DFT results

Within a collision-limit estimate on ωB97M(2)//PBE0-D3(BJ) with Lindemann falloff, the gas-phase reaction CH3CHCCCH2 → CH2CCCH + CH3 (remark: not checked against measurements) is found to have a decadic logarithm of the maximum rate coefficient in s⁻¹ at 300 °C in 100 Pa of N2 of -13.5.
Within r²SCAN+rVV10, a cluster of 5 rhodium atoms on the (0001) face of α-Al2O3 fluorinated with 15.3 bridging fluorine atoms per square nanometer (most stable structure that is 3D or stands on the surface) is found to have a shortest Rh-Rh bond length in the cluster of 2.34 Å, a shortest adsorbate–F(surface) distance of 2.54 Å, a cluster net charge from Bader analysis of 0.07 e, a Σm_Hirshfeld over the cluster atoms (spin only) of 4.9 Bohr magnetons and an E_adh, frozen free-cluster reference (positive = bound) of 0.65 eV.
SiMe3Cl adsorbed on hydroxylated wurtzite ZnO(10-10), with 3.0 terminal OH, 3.0 bridging OH and 3.0 H2O per nm² (associative (non-dissociative) adsorption at 0.75 nm⁻²) was studied in r²SCAN+rVV10 (remark: not checked against measurements; at best metastable, as a reacted form is lower in r2SCAN+rVV10), where its binding energy to the surface (negative if bound) equals -0.55 eV.
ZnO (wurtzite), Mg content 66.7% of cation sites ((0001) thin film, +1% epitaxial strain, one Mg32Zn16O48 SQS supercell, lowest unconstrained path found for ferroelectric switching of 48 f.u.) was studied in r²SCAN+rVV10, where its V/N_cation at the transition state equals 23.61 Å³, its saddle-point c/a ratio equals 1.532 and its calculated E_gap (at the transition state) equals 2.88 eV.
CH3NC(CH3)NCH2 adspecies on the Al termination of RuAl(100) was studied in rev-vdW-DF2, where its ZPE change on adsorption equals 0.07 eV, its net charge of the adsorbed species by Bader analysis equals -1.69 e, its ΔΦ (after minus before adsorption) at one adsorbate per 1.07 nm² equals -0.26 eV and its highest-frequency harmonic mode of the adsorbate equals 3060 1/cm.
A C atom (bonded to 3 H and N; one of 2 alike) of intact adsorbed HNMe2 on amorphous HfO2 surface at a coverage of 6.7 OH per nm² (θ = 0.84 nm⁻²) was studied in HSE06 ΔSCF on r²SCAN+rVV10 geometries (remark: its lab check passed, but had no case like this; one small patch, and a learned potential made the glass), where its C 1s core-electron binding energy (CEBE) from the adsorbate-free substrate's vacuum level on a scale anchored to one measured line equals 290.82 eV.
Within GGA-PBEsol, the open step along [11-2] on the (111) surface of CoSi2 (fluorite structure, unreconstructed, terrace ending in a whole Si-Co-Si layer, one layer high, from the vicinal (375) surface with terraces 9.4 Å wide, second lowest-energy edge termination in PBEsol at midway chemical potentials, whose least coordinated atom is Si with 5 neighbours, stoichiometric, for the Co atom with 5 neighbours within 2.76 Å) is found to have an outward displacement from the bulk position normal to the vicinal surface of -0.06 Å, an average bond length change relative to bulk of -1.7 % and an occupied d-band center relative to the Fermi level of -1.82 eV.
Within LAK on r²SCAN geometries, an In atom (bonded to 5 O at 2.09 to 2.19 Å) in amorphous multicomponent oxide with In, Ga and Zn cations in a mole ratio of 4:2:3 (defect-free, melt-quenched sample 3) (remark: such values missed their lab check, which had only other elements; a learned potential made the glass) is found to have a ¹¹⁵In quadrupole coupling C_Q (eQV_zz/h) of 124 MHz.
The etch step (*NH)(*O)2SiF + HF(g) + HF(g) → (*O)2SiF2···*NH2 + HF(g) (HF adding across the Si-N back bond, with a second HF as the proton's relay; NH in place of one of the site's O neighbours) on OH-covered SiO2 (101) surface (α-cristobalite model) with 4.9 (Si-O)3Si-OH groups per nm² (A = 1.63 nm² per surface cell) was studied in ωB97M-V//r²SCAN+rVV10 with a CCSD(T) cluster correction (remark: r2SCAN+rVV10 missed its lab check on barriers; a better way to the gas may need less), where its max_(i<j) (E_j − E_i) along the reaction path, including desorption equals 0.67 eV.
Within LAK on r²SCAN geometries, an H atom (neighbours Zn at 1.71 Å (which has 3 O), In at 2.15 Å (5 O); nearest O at 2.63 and 2.70 Å) at an O vacancy holding one H (charge -1; as H on metal; the missing O was bonded to 1 In, 1 Ga and 1 Zn; nearest metals Zn at 1.8 Å, In at 2.4 Å, Ga at 2.8 Å, In at 2.9 Å and Zn at 3.0 Å) in low-density a-InGaZnO4 model with ρ = 5.53 g·cm⁻³ (remark: such values missed their lab check, which had only other elements; a learned potential made the glass; metals trap two of the electrons, and in HSE06 such forms are almost never as stable as charge +1; includes a lasting rearrangement of the glass) is found to have a ²H NMR quadrupolar coupling parameter C_Q of 0.050 MHz and an EFG asymmetry parameter η of 0.13.
Within HISS, oxygen vacancy with 2 incorporated hydrogen atoms near the interface of amorphous HfO2 on amorphous InGaZn4O7 (within non-crystalline HfO2, 1.0 Å from interface no. 1) (remark: one site in one model; a metastable level in HSE06; the same calculation in HSE06 missed its lab check) is found to have a thermodynamic transition level ε(+1/0) relative to the valence band maximum of amorphous InGaZn4O7 of 1.71 eV.
Within r²SCAN+rVV10, a rearranged form of amorphous Si3N4 with NH2 and NH, after adsorbing 0.9 HF per nm² (1.16 nm² cell) (remark: a rebuilt layer, which a real surface needn't reach; one patch of a glass that a learned potential made) is found to have an average Bader charge on added H atoms coordinated to 1 N of 0.42 e and a mean H-N bond length for added H bonded to 1 N of 1.001 Å.